{"compound": "Nb2CSSe", "system": "neutral vacancy on the selenium sublattice in a sheet, 35-atom supercell, referenced to the pure elements", "method": "r2SCAN+rVV10+SOC", "formation energy [eV]": 1.77}
{"compound": "BaCaZnSe3", "space_group": "Cmcm", "system": "neutral Ba vacancy, 36-atom cell", "method": "HSE", "computed gap between filled and empty levels [eV]": 0.000}